DFT results

Q: What does DFT-PBE give for VZrN$_2$ [P$\bar{6}$m2]?
A: The density of states within about 0.2 eV of the Fermi level is 0.652 states/eV per atom, the mean Fermi velocity is 3.522 10⁵ m/s, the Drude plasma energy (mean over directions) is 4.524 eV, the Drude plasma energy (in the basal plane) is 3.677 eV, the Drude plasma energy (along c) is 5.861 eV and the resistivity times mean free path, ρλ (mean over directions) is 9.453 10⁻¹⁶ Ω m².

Task: estimate the MACE-MPA-0 (machine-learned potential) result for Ag$_4$LaLiGe$_4$ [P4mm].
Answer: lowest optical phonon at the zone centre (negative if imaginary) -35.26 cm⁻¹